When monoclinic CaS6Y2Zr (C2/m) is calculated with r2SCAN+rVV10, the net spin moment is 0.00 μB/atom.